DFT results

Compound	Space group	System	Functional	Remark	Result
monoclinic Ag$_{2}$CO$_{3}$	-	[100] axis strained uniaxially by +0.75%	BEEF-vdW	-	mean electron mass 0.70 electron masses
wolframite-type ScTaO4	P2/c	-	HSE06 hybrid DFT	-	theoretical smallest direct gap 5.779 eV
tetragonal Ba$_{2}$CdF$_{6}$	#139	-	DFT (PBEsol)	-	mean electron mass 0.54 electron masses
BaPbAl4S8	P422	+1.5% biaxial strain in the (100) plane	DFT (PBEsol)	-	volume 24 Å³ per atom
tetragonal CuCd$_{2}$GaS$_{4}$	#121	[001] axis strained uniaxially by -0.5%	GLLB-SC	-	mean electron mass 0.17 electron masses
TiWMo2Si2Ge6	Imm2	-	DFT (PBEsol)	-	density of states within about 0.4 eV of the Fermi level 0.328 states/eV per atom
Hf2MnFeIr2Al2	P-4m2	-	rVV10	-	density of states within about 0.2 eV of the Fermi level 0.666 states/eV per atom; spin polarisation near the Fermi level -85.26 %; shear modulus (Hill average) 84.57 GPa; Young's modulus (Hill average) 221.3 GPa; elastic constant C11 315.6 GPa; elastic constant C12 115.7 GPa
tetragonal Mn$_{3}$SiTe$_{4}$	#121	-	PET-OMat-S (machine-learned potential)	not the ground state	volume 32 Å³ per atom
HfIr3	Pm-3m	-	DFT (PBEsol)	-	elastic constant C44 228.4 GPa; Poisson's ratio (Hill average) 0.266; longitudinal speed of sound in a polycrystal 5.072 km/s; transverse speed of sound in a polycrystal 2.864 km/s; elastic Debye temperature 383.7 K
Zr3NbTi2Ge4	Amm2	-	r2SCAN-L	-	theoretical band gap 0.0 eV
cubic RhPt$_{3}$	#221	(001) biaxial strain, ε = -1.2%	DFT (PBEsol)	-	volume 15 Å³ per atom
rhombohedral K$_{3}$TeO$_{3}$F$_{3}$	#146	(0001) biaxial strain, ε = -1.5%	DFT (PBEsol)	-	theoretical band gap 2.7 eV
orthorhombic C$_{2}$H$_{2}$N$_{2}$O	#62	pressure: 2 GPa	G0W0+BSE	-	binding energy of the lowest direct exciton 2.953 eV; energy of the lowest bright exciton 6.139 eV; refractive index at 589 nm with excitons 1.642
rhombohedral NiAg$_{2}$Cu$_{4}$	#160	-	r2SCAN meta-GGA	-	lattice constant a 2.666 Å; lattice constant c 44.71 Å; density 9.565 g/cm³; mean distance to the nearest neighbour 2.541 Å; shortest distance from Ni to its first shell of neighbours 2.468 Å; longest distance from Ni to its first shell of neighbours 2.702 Å
monoclinic Pd$_{2}$SnS$_{6}$	#12	-	HSE06+D3(BJ)	-	theoretical band gap 0.9 eV
tetragonal RhCd$_{3}$Cu$_{4}$	#139	-	DFT (PBEsol)	-	lowest optical phonon at the zone centre (negative if imaginary) 76.28 cm⁻¹